DFT results

YLu3S3O4 (space group Amm2) by DFT-HSE06 (remark: doubtful: it includes the strain energy of another functional's geometry) => enthalpy of mixing ΔH$_{mix}$ from the Amm2 end members Y$_{4}$S$_{3}$O$_{4}$ and Lu$_{4}$S$_{3}$O$_{4}$ 4.303 meV/atom
Y2Lu2S3O4 (space group Amm2) by WC (remark: doubtful: it includes the strain energy of another functional's geometry) => enthalpy of mixing ΔH$_{mix}$ from the Amm2 end members Y$_{4}$S$_{3}$O$_{4}$ and Lu$_{4}$S$_{3}$O$_{4}$ -0.903 meV/atom